rev-vdW-DF2 predicts that scission of surface-bound HfH(NH2)Cl2 into surface-bound HfHCl2 and NH2 on the Hf/N termination of HfN(100) (remark: this method missed its lab check) has an E_a from the adsorbed reactant of 1.57 eV.

optB88-vdW//rev-vdW-DF2 predicts that the elementary step MoF6* → MoF5* + F* on the Si termination of tetragonal MoSi2(112) at 19.4 nm⁻² Mo precoverage (1.24 nm² surface supercell) (remark: the same calculation in rev-vdW-DF2 missed its lab check on clean surfaces' barriers; an adsorbed state may be short-lived; further bonds break past the saddle) has an E_a from the adsorbed reactant of 0.06 eV.

optB88-vdW//rev-vdW-DF2 predicts that the reaction Al(EtCp)* → Al* + (EtCp)* on Al-terminated Ni2Al3(10-11) (remark: the same calculation in rev-vdW-DF2 missed its lab check; DFT didn't follow the whole path) has an E_a from the adsorbed reactant of 0.54 eV and a saddle-point energy with respect to the gaseous reactant of -1.36 eV.

optB88-vdW//rev-vdW-DF2 predicts that the reaction CoCp(CO)2* → Co(CO)2* + (Cp)* on Si-terminated CoSi2(111) precovered with 5.4 CH3 per nm² (1.49 nm² surface supercell) (remark: the same calculation in rev-vdW-DF2 missed its lab check on clean surfaces' barriers; the surface itself rearranges; DFT didn't follow the whole path) has an E_a from the adsorbed reactant of 0.20 eV and a saddle-point energy with respect to the gaseous reactant of -1.13 eV.

r²SCAN+rVV10//rev-vdW-DF2 predicts that the reaction HCHO* → HCO* + H* on Ru(0001) precovered with 2.9 tmm per nm² (1.02 nm² cell, tmm: trimethylenemethane) (remark: the same calculation in rev-vdW-DF2 missed its lab check on clean surfaces' barriers) has an E_a from the adsorbed reactant of 0.20 eV and a transition-state destabilization relative to the clean surface, both energies referenced to the gas (positive = less stable) of 0.36 eV.

rev-vdW-DF2 predicts that the reaction Ni(EtCp)2* → Ni(EtCp)* + (EtCp)* on Al/Ni-terminated NiAl(110) precovered with 11.0 H per nm² (1.64 nm² cell) (remark: this method missed its lab check on clean surfaces' barriers) has an E_a from the adsorbed reactant of 0.63 eV.

r²SCAN+rVV10//rev-vdW-DF2 predicts that the reaction Rh(acac)(cod)* → Rh(cyclo[CCH2CH2CHCHCH2CH2CH])(acac)* + H* on Rh(211) precovered with 5.6 CH3 per nm² (1.78 nm² cell, acac: acetylacetonate, cod: 1,5-cyclooctadiene) (remark: the same calculation in rev-vdW-DF2 missed its lab check on clean surfaces' barriers; the slab's lower magnetic state isn't used) has an E_a from the adsorbed reactant of 0.40 eV and a saddle-point energy with respect to the gaseous reactant of -1.22 eV.

rev-vdW-DF2 predicts that the reaction ScCp2Cl* → ScCp2* + Cl* on Al/Sc-terminated Al3Sc(111) precovered with 15.3 Al per nm² (2.03 nm² cell) (remark: this method missed its lab check on clean surfaces' barriers; the surface itself rearranges; the layer rearranges into a higher form than its reference, and a lower one may exist; only an estimate, as no saddle converged) has an E_a from the adsorbed reactant of 0.74 eV and a saddle-point energy with respect to the gaseous reactant of -0.95 eV.

optB88-vdW//rev-vdW-DF2 gives the reaction SiH2Br2* → SiHBr2* + H* on W(110) (remark: the same calculation in rev-vdW-DF2 missed its lab check; it probably has a faster way to split; the saddle is mainly another motion than the bond's breaking; further bonds break past the saddle) an E_a from the adsorbed reactant of 0.14 eV and a saddle-point energy with respect to the gaseous reactant of -2.55 eV.

rev-vdW-DF2 predicts that the reaction Al(iPr-amd)Cl* → Al(iPr-amd)* + Cl* on Al/Cu-terminated η2-CuAl(001) (axes b < c < a) (iPr-amd: N,N'-diisopropylacetamidinate) (remark: this method missed its lab check) has an E_a from the adsorbed reactant of 0.98 eV.

optB88-vdW//rev-vdW-DF2 gives the dissociation step *CH3NH2 → *CH3 + *NH2 on the (111) facet of Pt (remark: the same calculation in rev-vdW-DF2 missed its lab check) an E_a from the adsorbed reactant of 2.32 eV and a saddle-point energy with respect to the gaseous reactant of 0.89 eV.

RPBE//rev-vdW-DF2 predicts that the reaction Ru(Me-amd)2(CO)* → Ru(Me-amd)2* + CO* on Al/Ru-terminated RuAl(110) (Me-amd: N,N'-dimethylacetamidinate) (remark: the saddle has no imaginary mode on a rigid slab; the barrier may be too low, as DFT didn't follow the whole path; the top lies below the separated reactants or products) has an E_a from the adsorbed reactant of -0.16 eV.

rev-vdW-DF2 gives the reaction AlH(CH3)2* → AlH(CH3)* + CH3* on Al/Ir-terminated IrAl(110) precovered with 9.8 F per nm² (1.02 nm² cell) (remark: this method missed its lab check on clean surfaces' barriers; the surface itself rearranges; the layer rearranges into a higher form than its reference, and a lower one may exist; an adsorbed state may be short-lived; it may split as it lands; the layer has a lower arrangement that the search missed; the saddle has no imaginary mode on a rigid slab; the search may have missed a lower arrangement of the layer; may include a further rebuilding of the surface) an E_a from the adsorbed reactant of 0.20 eV.

RPBE//rev-vdW-DF2 predicts that the decomposition of adsorbed MoP(PF3)2 to adsorbed MoP(PF3) and PF3 over the Mo/N-terminated (001) surface of β-Mo2N (remark: the barrier may be too low, as DFT didn't follow the whole path) has an E_a from the adsorbed reactant of 1.33 eV.

rev-vdW-DF2 predicts that SiHCl3* → SiCl3* + H* on the Si-terminated tetragonal WSi2(112) surface with 4.0 N(CH3)2/nm² preadsorbed (1.24 nm² surface supercell) (remark: this method missed its lab check on clean surfaces' barriers; the barrier may be too low, as DFT didn't follow the whole path) has an E_a from the adsorbed reactant of 0.88 eV and a saddle-point energy with respect to the gaseous reactant of 0.51 eV.

RPBE//rev-vdW-DF2 predicts that the elementary step SiCl4* → SiCl3* + Cl* on the Si termination of Mo3Si(110) at 8.9 nm⁻² O precoverage (1.35 nm² surface supercell) (remark: the layer has a lower arrangement that the search missed; the layer rearranges into a higher form than its reference, and a lower one may exist; the reactant is unbound in this method, so this means little) has an E_a from the adsorbed reactant of 1.67 eV.

optB88-vdW//rev-vdW-DF2 predicts that the reaction Ir(MeCp)(cod)* → Ir(cyclo[C(CH2)CHCHCHCH])(cod)* + H* on Ir(100) (cod: 1,5-cyclooctadiene) (remark: the same calculation in rev-vdW-DF2 missed its lab check) has an E_a from the adsorbed reactant of 0.61 eV and a saddle-point energy with respect to the gaseous reactant of -1.10 eV.

RPBE//rev-vdW-DF2 predicts that CH3Cl_ads → CH3_ads + Cl_ads on silicon-terminated Mo5Si3(110) (remark: the reactant is unbound in this method, so this means little) has an E_a from the adsorbed reactant of 0.33 eV.

optB88-vdW//rev-vdW-DF2 predicts that the reaction AlH3(N(CH3)3)* → AlH2(N(CH3)3)* + H* on Al-terminated Al3Ta(110) precovered with 7.2 Cl per nm² (1.4 nm² surface supercell) (remark: the same calculation in rev-vdW-DF2 missed its lab check on clean surfaces' barriers; the surface itself rearranges; an adsorbed state may be short-lived; the layer has a lower arrangement that the search missed; may include a further rebuilding of the surface) has an E_a from the adsorbed reactant of 0.08 eV.

rev-vdW-DF2 gives Si2H6* → SiH3SiH2* + H* on Si-terminated NiSi2(111) with 15.6 Si/nm² preadsorbed (1.15 nm² surface supercell) (remark: this method missed its lab check on clean surfaces' barriers) an E_a from the adsorbed reactant of 0.71 eV and a saddle-point energy with respect to the gaseous reactant of 0.39 eV.

rev-vdW-DF2 gives the reaction Co(CH2CHCH2)(CO)3* → Co(CH2CHCH)(CO)3* + H* on Co/Si-terminated CoSi(100) precovered with 5.1 I per nm² (1.56 nm² cell) (remark: this method missed its lab check on clean surfaces' barriers) an E_a from the adsorbed reactant of 1.72 eV and a saddle-point energy with respect to the gaseous reactant of 1.34 eV.

r²SCAN+rVV10//rev-vdW-DF2 gives Al(CH3)Cl2* → AlCl2* + CH3* on the Al/Cu-terminated θ-CuAl2(101) surface (remark: the same calculation in rev-vdW-DF2 missed its lab check) an E_a from the adsorbed reactant of 0.59 eV and a saddle-point energy with respect to the gaseous reactant of -1.04 eV.

RPBE//rev-vdW-DF2 predicts that the elementary step SiH3Cl* → SiH3* + Cl* on the Si termination of NbSi2(10-12) at 5.2 nm⁻² I precoverage (1.53 nm² surface supercell) (remark: the saddle has no imaginary mode on a rigid slab; the surface itself rearranges; the layer rearranges into a higher form than its reference, and a lower one may exist; the reactant is unbound in this method, so this means little) has an E_a from the adsorbed reactant of 0.61 eV.

RPBE//rev-vdW-DF2 gives the reaction MoOCl4* → MoCl4* + O* on Mo(110) precovered with 14.3 Al per nm² (1.12 nm² cell) (remark: it may split as it lands; the saddle has no imaginary mode on a rigid slab) an E_a from the adsorbed reactant of 0.49 eV.

optB88-vdW//rev-vdW-DF2 predicts that the reaction SiHCl3* → SiCl3* + H* on Si-terminated C54-TiSi2(111) precovered with 3.9 (Cp) per nm² (1.82 nm² surface supercell) (remark: the same calculation in rev-vdW-DF2 missed its lab check on clean surfaces' barriers; the layer has a lower arrangement that the search missed; DFT didn't follow the whole path; the saddle is mainly another motion than the bond's breaking) has an E_a from the adsorbed reactant of 1.69 eV and a saddle-point energy with respect to the gaseous reactant of 1.15 eV.

RPBE//rev-vdW-DF2 gives the reaction SiClN(C(CH3)(NCH3))(CH3)* → Me-amd* + SiCl* on Sc/Si-terminated ScSi(010) (axes c < a < b) (Me-amd: N,N'-dimethylacetamidinate) (remark: the barrier may be far too high, as the path may not begin at the reactant's lowest pose) an E_a from the adsorbed reactant of 0.24 eV.

optB88-vdW//rev-vdW-DF2 predicts that the reaction Ta(CH3OH)(CH3O)4N* → Ta(CH3O)4N* + CH3OH* on N-terminated ε-TaN(10-11) (remark: the same calculation in rev-vdW-DF2 missed its lab check; the barrier may be far too high, as the path may not begin at the reactant's lowest pose) has an E_a from the adsorbed reactant of 0.36 eV.

optB88-vdW//rev-vdW-DF2 predicts that the step cyclo[C(CH3)(SiI)CHCHCHCH]* → (C5H4CH3)* + SiI* on Si-terminated HfSi(210) (axes b < c < a) (remark: the same calculation in rev-vdW-DF2 missed its lab check) has an E_a from the adsorbed reactant of 0.55 eV.

optB88-vdW//rev-vdW-DF2 gives the reaction Ru(C6H6)* → Ru(cyclo[CCHCHCHCHCH])* + H* on Ru/Si-terminated CsCl-type RuSi(110) precovered with 14.4 Si per nm² (0.97 nm² cell) (remark: the same calculation in rev-vdW-DF2 missed its lab check on clean surfaces' barriers; the surface itself rearranges; the barrier may be too low, as DFT didn't follow the whole path) an E_a from the adsorbed reactant of 1.90 eV and a reverse activation energy relative to the separately adsorbed products of 1.48 eV.

RPBE//rev-vdW-DF2 predicts that the reaction CHCCHCHCHC* → CHCHCHC* + CHC* on Ni/Si-terminated NiSi(010) (axes b < a < c) (remark: the surface itself rearranges; a much lower path may exist) has an E_a from the adsorbed reactant of 1.89 eV.